PBEsol run on Sr3VMnO8 (strontium vanadium manganese oxide) [R3m, no. 160], +1% biaxial strain in the (0001) plane finished: conduction-band effective mass = 1.80 m0
PBE run on Ge2N2O [Cmc21], -3% biaxial strain in the (010) plane finished: conduction-band effective mass = 0.33 m0